Simulation summary

- monoclinic C1 Li4 O6 Zr1 [C2]: r2SCAN+rVV10 (remark: doubtful) directional harmonic mean hole mass ⟨1/m_h*⟩⁻¹ 2.182 mₑ
- orthorhombic ordered TlCl₀.₅I₀.₅ [Amm2], -3% [100] uniaxial strain: LDA m_e* 0.31 mₑ